First-principles data

wurtzite mercury telluride (space group P6$_3$mc), on the lattice of CdTe
functional: PET-MAD-S 1.6+D3(BJ) (machine-learned potential)
bulk modulus K: 45 GPa
expt.: unstrained HgTe (F-43m): bulk modulus 47.59 GPa

NiSb2VO6 (space group P21/c)
functional: PBE+U
maximum local spin moment: 1.790 Bohr magnetons

SrHg$_2$ (space group P6/mmm)
functional: r2SCAN
bulk modulus K: 37 GPa

CrZrCN (space group R3m), -0.5% biaxial strain in the (0001) plane
functional: PBE
remark: not the ground state
magnetic moment: 0.6 μB per atom